PdRb<sub>6</sub>Ge<sub>4</sub>Cl<sub>24</sub> in C2/m by r2SCAN+rVV10 => K<sub>0</sub> 11 GPa